cluster of 5 Ru atoms on Mo(110), no reaction with the surface | DFT-PBEsol (remark: the same calculation in r2SCAN+rVV10 missed its lab check) | energy of the heaped or upright form less the flat-lying form: 1.75 eV
hydroxylated wurtzite ZnO(0001) surface with 5.6 OH per nm² in bridge sites, surface Zn atom (bonded to 3 O, and to Cl of the adsorbate; 1.3 Å below the adsorbate-free surface's top heavy atom) beside reacted AlMe2Cl (split into C2H6Al (on O) and Cl (on Zn)), surface coverage 0.92 nm⁻² | PBEsol ΔSCF on r2SCAN+rVV10 geometries (remark: its lab check passed, but had no case like this; the slab has an unscreened polarization field; the slab's own field lowers the top's lines by roughly 0.2 eV against the substrate's; other products may be lower) | E<sub>B</sub>(Zn 2p3/2) − E<sub>B</sub>(substrate Zn 2p3/2): 0.37 eV
Si(111):H (one H per top Si atom) after 5.2 nm⁻² of the H is displaced by F, removal of one surface atom as SiF2(g), surface area of 1.15 nm² per cell | rev-vdW-DF2//r2SCAN+rVV10 (remark: not checked against measurements; an upper bound) | E<sub>removal</sub> (easiest site found, any ligands from the surface): 4.55 eV
thermal ALD of IrSi on Si-terminated IrSi(011) (axes b < a < c) from Ir(CH2CHCH2)(CO)3, then Si3H8, doses: 10 Pa for 2 s then 100 Pa for 10 s, with 5 s purges | a mean-field microkinetic model on r2SCAN+rVV10//rev-vdW-DF2 (worse than guessing on published processes) (remark: this model missed its lab check; growth from the precursor alone may be false; the model has no sink for the precursor's carbon, so any that stays limits growth; no growth of IrSi, with solid C favoured; that may be false, as this functional puts deposition too far uphill; not yet steady) | net Ir GPC at 100 °C: 0.00 atoms/nm² | net Si GPC at 100 °C: 0.00 atoms/nm²
gas-phase dissociative ionization e⁻ + SnCl3(SMe) → SnCl2(SMe)⁺ + Cl + 2 e⁻ | ωB97M-V//ωB97X-D3(BJ) (remark: not checked against measurements) | minimum energy thermochemically required for the reaction at 0 K: 11.45 eV
β-Si<sub>3</sub>N<sub>4</sub>(10-10) (clean starting surface, Cl(ads) surface density 9.1 nm⁻²), reaction Cl(g) → Cl(surface), surface area of 1.32 nm² per cell | RPBE//r2SCAN+rVV10 (remark: not checked against measurements; a rebuilt layer, which a real surface needn't reach) | avg. reaction energy, zero to current coverage: -2.44 eV
reaction Ru(dmbd)(CO)3* → Ru(CO)3* + dmbd* on Ru(0001) precovered with 7.5 O per nm², 1.59 nm² cell, dmbd: 2,3-dimethylbutadiene | RPBE//rev-vdW-DF2 (remark: a lower path may have been missed; only an estimate, as no saddle converged) | apparent activation barrier, referenced to the gas-phase reactant: 1.27 eV
a-In–Ga–Zn–O with cation ratio In:Ga:Zn = 1:1:4, Ga atom (bonded to 4 O; to 5 O without the defect; 1.98 Å from the defect) at an O vacancy (charge +2; the missing O was bonded to 1 In, 1 Ga and 2 Zn; nearest metals Ga at 2.0 Å, Zn at 2.1 Å, Zn at 2.6 Å, In at 2.7 Å and Zn at 3.2 Å) | DFT (r2SCAN) (remark: such values missed their lab check; a learned potential made the glass; includes a lasting rearrangement of the glass) | NQCC C_Q for Ga-71: 18.9 MHz | asymmetry parameter of the nuclear quadrupole interaction: 0.67
amorphous Al2O3 with 7.2 OH per nm², Cl atom (bonded to Ta) of intact adsorbed TaCl5, coverage 0.90 per nm² | r2SCAN on r2SCAN+rVV10 geometries (remark: one small patch, and a learned potential made the glass; the surface is metastable, as it has a lower form; a bond of the surface opens) | initial-state Bader charge of Cl (no core hole): -0.60 e | Bader atomic charge q(Cl) in the core-hole final state, hole charge counted: 0.07 e | adsorbate's uptake of Bader electrons in response to core ionisation (overstates the charge transfer): 0.17
gas-phase reaction Ni(CH2CHCH2)2 → Ni + CH2CHCH2CH2CHCH2 | r2SCAN-D4//PBE0-D3(BJ) (remark: the same calculation in ωB97M-V missed its lab check on main-group barriers; the saddle lies below the separated products; the products need a change of spin) | ΔH‡(298 K), single step: 131.7 kJ/mol
gas-phase electron-impact dissociative ionization e + SiH<sub>2</sub>(NCO) → SiH(NCO)⁺ + H + 2e | CCSD(T)//ωB97X-D3(BJ) (remark: not checked against measurements) | minimum energy thermochemically required for the reaction at 0 K: 11.36 eV
reaction WCl<sub>6</sub>(g) + 5/3 Si<sub>3</sub>H<sub>8</sub>(g) → WSi<sub>2</sub>(s) + 3 SiCl<sub>2</sub>(g) + 20/3 H<sub>2</sub>(g) | rev-vdW-DF2 (remark: this method missed its lab check, putting depositions too far uphill) | ΔE<sub>elec</sub> of reaction: -0.94 eV | free energy change of the reaction at 200 °C, 1 bar of each gas: -5.38 eV | free energy change of the reaction at 300 °C, 1 bar of each gas: -6.21 eV | free energy change of the reaction at 400 °C, 1 bar of each gas: -7.04 eV
AuTi<sub>3</sub>H<sub>3</sub> [Pm-3n], cell and coordinates from the r²SCAN meta-GGA | DFT-PBEsol | Sharvin conductance per unit area through the (001) plane: 0.493 ×10¹⁵ S/m² | Sharvin conductance per unit area through the (110) plane: 0.488 ×10¹⁵ S/m² | Sharvin conductance per unit area through the (111) plane: 0.515 ×10¹⁵ S/m²
cubic AlP, sodium substituting for aluminum (Na<sub>Al</sub>), charge state -2, free-carrier scattering neglected, defect concentration 1 × 10²⁰ cm⁻³ | HSE06 (partly with r2SCAN force constants) + T-matrix and Boltzmann transport (remark: the same calculation in r2SCAN missed its lab check on dopants that give free carriers) | lattice thermal conductivity κ<sub>L</sub> at room temperature in the mass-only approximation for defect scattering: 104 W/(m K)
protolysis of C<sub>6</sub>H<sub>8</sub>N<sub>3</sub>O<sub>2</sub>⁻ in water (C<sub>6</sub>H<sub>8</sub>N<sub>3</sub>O<sub>2</sub>⁻ ⇌ C<sub>6</sub>H<sub>7</sub>N<sub>3</sub>O<sub>2</sub>²⁻ + H⁺), ligand, in any protonation state: L-histidinate | PBE0-D3(BJ)/SMD//B3LYP-D4 with 12 explicit outer waters (remark: the method's mean absolute error on like measurements is 1.6 log units) | acid dissociation constant (pKa) at 25 °C: 13.6
InP [F-43m], H interstitial at the (111) intrinsic stacking fault, +1 charge state, referenced to its preferred bulk site on the energetically favored side of the polar fault | PBEsol on rescaled r2SCAN geometries (VASP) (remark: not checked against measurements; uncertain by about 0.005 eV from the potential step across the fault) | site energy at 1.9 Å from the fault center toward the cation face, next to 1 P: -0.044 eV
the gas-phase dissociative ionization e⁻ + ZrMe(OMe) → Zr(OMe)⁺ + CH3 + 2 e⁻ | ωB97M-V//ωB97X-D3(BJ) (remark: not checked against measurements; a ground state's spin is unsure) | minimum energy thermochemically required for the reaction at 0 K: 8.76 eV
self-trapped holes (a peroxide at charge +2) in amorphous In-Ga-Zn oxide (In:Ga:Zn = 2:1:1), on atoms within a few Å of an O site at the top of the valence band, originally bonded to Zn at 1.90 Å, Ga at 1.97 Å, In at 2.05 Å | DFT (r2SCAN) (remark: a learned potential made the glass; not checked against measurements, and a related check on crystals missed; a single hole may be bound too weakly; one site in one model) | (0/+1) thermodynamic transition level below the conduction band edge: 1.31 eV | (0/+1) thermodynamic transition level above the valence band edge: 0.01 eV
amorphous Ta<sub>50</sub>Si<sub>20</sub>N<sub>30</sub> with one added La atom, starting positions at the largest voids, after relaxation, mean over sites | DFT (r2SCAN) (remark: not checked against measurements; a learned potential made the glass) | formation energy with μ_La = E(bulk La): 0.77 eV
gaseous 1,3,5-C6H3F3⁺, doublet, cation of: 1,3,5-trifluorobenzene | ωB97X-D3(BJ) | lowest Hirshfeld spin population on a single F atom: 0.01 | maximum Hirshfeld spin population on a single F atom: 0.08 | lowest Hirshfeld spin population on one C atom that bears no H: 0.03 | highest Hirshfeld spin population on one C atom that bears no H: 0.22 | min. Hirshfeld spin pop., single CH unit: 0.07 | max. Hirshfeld spin population per CH group: 0.45
gas-phase ligand exchange between WCl<sub>5</sub> and SiH<sub>2</sub>Cl<sub>2</sub> to form WHCl<sub>4</sub> and SiHCl<sub>3</sub> | ωB97M-V//ωB97X-D3(BJ) (remark: not checked against measurements; strong spin-orbit coupling is left out) | 298 K reaction enthalpy: -15.9 kJ/mol | Δ<sub>r</sub>G(100 °C, 1 bar): -22.1 kJ/mol | Δ<sub>r</sub>G(200 °C, 1 bar): -23.8 kJ/mol | Δ<sub>r</sub>G(300 °C, 1 bar): -25.4 kJ/mol | Δ<sub>r</sub>G(400 °C, 1 bar): -27.1 kJ/mol
elementary step *CH<sub>2</sub>C → *CHC + *H on the Si/Ti-terminated (131) facet of TiSi<sub>2</sub> (C54 structure, a < b < c) | RPBE//rev-vdW-DF2 (remark: not checked against measurements) | surface reaction energy ΔE, each adsorbate in its own cell: 0.68 eV
otherwise H-passivated 4H-SiC(000-1) surface with bilayer-high steps, reaction Cl* + H* → HCl(g) (recombinative desorption) at an atom of a step's edge and the lower terrace's nearest (Si-Cl and C-H), A = 2.62 nm² per surface cell | transition-state theory on rev-vdW-DF2//r2SCAN+rVV10 (remark: r2SCAN+rVV10 missed its lab check on barriers; the products lie above the transition state; the saddle may be that of another motion) | log10 k (k in s⁻¹) at 1100 °C: 1.0 | log10 k (k in s⁻¹) at 1350 °C: 3.2 | log10 k (k in s⁻¹) at 1600 °C: 4.9
LuNi [Pnma], r2SCAN structure, axes b < c < a | DFT (r2SCAN) | Sharvin conductance per unit area through the (111) plane: 0.574 ×10¹⁵ S/m²